## HfSe4Te (space group No. 10), 2D sheet, thickness 1 layer
LAK results
electron affinity χ: 4.4 eV

## B8 aluminium phosphide
HISS results
density of states within about 0.4 eV of the Fermi energy: 0.089 states/eV per atom

## manganese iridium germanide (Mn4Ir7Ge6) (space group No. 229), Fe_Mn, 1/8 substitution
MACE-MPA-0 (machine-learned potential) results
remark: not the ground state
substitutional energy: 0.8 eV

## Cd3Hg2SeTe4 (space group No. 160), neutral V_Cd (next to 4 Te), 40-site supercell, all Δμ = 0 relative to the elemental phases
SOGGA results
remark: doubtful: it includes the strain energy of another functional's geometry
defect formation enthalpy ΔHf: 2.4 eV

## Ga3In3PSb5 (space group No. 6), Si_Sb (site 3 of 5), doped with 10% silicon
r²SCAN results
lattice parameter a: 7.617 Å
lattice parameter b: 4.329 Å
unit-cell parameter c: 10.79 Å
average of the 4 shortest interatomic distances from the doping site: 2.554 Å
volumetric strain based on volume per atom: -2.331 %

## MgCu6O8 (space group Fm-3m), neutral Cu vacancy, 30-atom cell
PBEsol+DMFT results
long-time d-shell moment in the paramagnet (maximum over sites): 0.405 μB
highest instantaneous on-site magnetic moment of the d electrons: 0.883 μB

## Na2PdZnO4 (space group P2/m)
LDA results
remark: doubtful: the gap is so narrow that the bands may be inverted
harmonic mean of the directional hole effective masses: 1.447 m₀

## Ti (space group P6/mmm), As substituting for Ti (11-fold site), 1 in 36
GGA-PBEsol results
density of states within about 0.4 eV of the Fermi energy: 1.167 states/eV per atom

## Nb4NiGa intermetallic (space group No. 124), neutral V_Ga, 24-site supercell, all Δμ = 0 relative to the elemental phases
GGA-PBEsol results
defect formation enthalpy ΔHf: 3.2 eV

## Al2PSb (space group No. 8), As_Sb (site 1 of 3), doped with 11.1% arsenic
GGA-PBEsol results
calculated widest gap in the density of states around EF: 0.728 eV
calculated E_gap (HOMO-LUMO): 0.728 eV

## Cs2HKO8Se2 (space group No. 12)
HISS results
calculated band gap Eg: 7.1 eV

## NiBi2 intermetallic (space group No. 205), (110) slab, d_slab = 6.9 Å
GGA-PBEsol results
work function: 4.1 eV

## SrPd2Zn (space group C2/m)
GGA-PBEsol results
density of states within about 0.4 eV of the Fermi energy: 0.342 states/eV per atom

## Ti2PdAl8 intermetallic (space group No. 123)
r²SCAN results
density of states within about 0.4 eV of the Fermi energy: 0.452 states/eV per atom

## Y4RuNi3 intermetallic (space group No. 123), (110) slab, d_slab = 4.7 Å
r2SCAN+rVV10 results
remark: doubtful: it includes the strain energy of another functional's geometry
surface energy γ: 1.4 J/m²

## Co2Ag3Cu (space group P3m1), (11-20) surface, 8.1 Å film
GGA-PBEsol results
density of states within about 0.2 eV of the Fermi energy: 0.806 states/eV per atom
DOS spin polarization near EF: -55.83 %
largest local spin magnetic moment μ_spin: 1.790 μB